Calculated properties

crystal; case; functional; remark; result
transition state for the gas-phase protolysis reaction BCl(NH2)2 + NH3 → B(NH2)3 + HCl; on the singlet surface; ωB97X-D3(BJ); -; "incipient H–Cl bond distance 2.02 angstrom; Mayer bond index for the forming H-Cl bond 0.21"
gas-phase silyl-transfer TS leading from the reactants SnCl2 and SiH2Cl2 to the products Sn(SiHCl2)Cl and HCl; on the singlet surface; ωB97X-D3(BJ); -; "incipient H–Cl bond distance 1.52 angstrom; Mayer bond index for the forming H-Cl bond 0.48"
transition state of the gas-phase protolysis MoCp2Cl2 + HCOOH → Mo(HCOO)Cp2Cl + HCl; on the singlet surface; ωB97X-D3(BJ); spin-contaminated; "incipient H–Cl bond distance 1.94 angstrom; Mayer bond index for the forming H-Cl bond 0.25"
intermediate in the gas-phase protonolysis reaction SiCl(NH2)3 + NH3 → Si(NH2)4 + HCl; spin singlet, having only the reactant's H-N and the product's Si-N among the reacting bonds; ωB97X-D3(BJ); -; "H–Cl distance (bond formed in the reaction) 1.80 angstrom; Mayer bond order of the H–Cl bond formed in the reaction 0.40"
reactant adduct in the vapor-phase protolysis step MoH3Cl + H2 → MoH4 + HCl; spin multiplicity 3; ωB97X-D3(BJ); -; "H–Cl distance (bond formed in the reaction) 4.16 angstrom; Mayer bond order of the H–Cl bond formed in the reaction 0.00"
transition state for the gas-phase protolysis reaction W(OH)2Cl3 + H2O → W(OH)3Cl2 + HCl; doublet pathway; ωB97X-D3(BJ); -; "incipient H–Cl bond distance 1.39 angstrom; Mayer bond index for the forming H-Cl bond 0.72"
transition state for the gas-phase protolysis reaction GeCl2(OCH3)2 + CH3OH → GeCl(OCH3)3 + HCl; on the singlet surface; ωB97X-D3(BJ); -; "incipient H–Cl bond distance 1.66 angstrom; Mayer bond index for the forming H-Cl bond 0.41"
reactant adduct in the vapor-phase protolysis step Al(CH3O)Cl2 + CH3OH → Al(CH3O)2Cl + HCl; spin singlet; ωB97X-D3(BJ); -; "H–Cl distance (bond formed in the reaction) 3.53 angstrom; Mayer bond order of the H–Cl bond formed in the reaction 0.00"